| Crystal | Method | Remark | Energy change on exchange with a surface atom [eV] |
|---|---|---|---|
| single W adatom on Mo(110) with Zn in a quarter of its top layer | r²SCAN+rVV10 | the added element's arrangement is assumed | -1.742 |